- rhombohedral GeBiSbTe₄ [R3m, #160], 2D sheet, 1-layer: HSE (remark: doubtful) electron affinity 4.02 eV